{"compound": "PtH2Br4", "space_group": "P-1", "method": "r2SCAN meta-GGA", "r2SCAN gap without the coupling [eV]": 1.77}
{"compound": "AlBS3", "space_group": "Cmc21", "method": "r2SCAN+rVV10", "quadrupole coupling size (B) [MHz]": 0.398, "highest NQR line (B) [MHz]": 0.207}
{"compound": "La2Pd5Cu2In", "space_group": "P4/mbm", "method": "r2SCAN meta-GGA", "volume [Å³ per atom]": 18.3}
{"compound": "ordered Rb0.5Li0.5HgCl3", "space_group": "R-3", "method": "r2SCAN+rVV10", "mean Bader basin volume (Rb) [Å³]": 28.1, "mean Bader basin volume (Li) [Å³]": 3.7, "mean Bader basin volume (Hg) [Å³]": 19.5, "mean Bader basin volume (Cl) [Å³]": 30.6}